First-principles data

RPBE predicts that C on an interstitial site at the 1/2⟨111⟩ dislocation of screw character in Fe (space group Im-3m) (Burgers vector b = 1/2⟨111⟩, ξ = ⟨111⟩, linear defect density of 1 per 7.4 Å) (remark: functionals differ widely in iron) has a Hirshfeld moment of C (at the core) of 0.12 μB.

PBE0-D3(BJ) on r2SCAN+rVV10 geometries gives the reaction Hf-O + CH3OH → Hf-OCH3 + H-O of one molecule with one Hf-O bond in HfO2 in the amorphous state (one site selected for a low-lying product, d(Hf–O) = 2.25 Å, ∠Hf–O–Hf = 106° and 140° involving this bond, attacked Hf with 6 O neighbors, leaving O with 3 Hf) (remark: the same calculation in r2SCAN+rVV10 missed its lab check on reaction energies; a learned potential made the glass; other bonds change too; the search is unsure in glasses with a metal; the molecule splits at another bond first; the attacked bond doesn't fully break) a reaction energy (from the free gas and the empty glass, negative if favourable) of -0.28 eV.

DFT (LDA) gives lanthanum- and aluminum-doped Pca2_1 HfO2 with the two dopants on 3.12% and 3.12% of the cation sites respectively and 1.56% of the O sites vacant for charge compensation (σ = 0, Hf30LaAlO63 SQS (one configuration), lowest path found for P reversal of 32 f.u., no constraint on the path) (remark: not checked against measurements) a switching barrier of 35.9 meV per formula unit.

ωB97X-D3(BJ) gives the reactant-complex minimum on the gas-phase potential energy surface for the oxidative addition Co(CO)2(NO) + Si2H6 → Co(SiH3)2(CO)2(NO) (multiplicity = 1) (remark: spin-contaminated) an entropy at 298 K and 1 bar relative to the separated reactants of -163.3 J/(mol K), a Co-H distance (additional bond between the two reactants) of 1.65 Å, a Co-H Mayer bond order (additional bond between the two reactants) of 0.33, a total Hirshfeld charge on the first reactant's atoms of -0.03 e and a magnitude of the net spin population on the first reactant's atoms of 0.00.